Si–N bond scission by aqueous HF/H₃PO₄ in the SiN_x model cluster Si(NH₂)₂(OH)-N(SiH₃)₂, 3 extra explicit H2O, [preassociated etchant] = 1 M, associative mechanism
functional: ωB97M-V/SMD//B3LYP-D4
remark: this method missed its lab check
electronic energy of the sixth intermediate relative to the separated reactants (adduct): -173.1 kJ/mol
electronic energy of the seventh transition state relative to the separated reactants (Si-N breaks): -150.0 kJ/mol
electronic energy of the product complex relative to the isolated reactants: -193.9 kJ/mol